Computed values

We ran WC on AgPdZrMg (#216) and found that its ΔE_f is -0.43 eV/atom.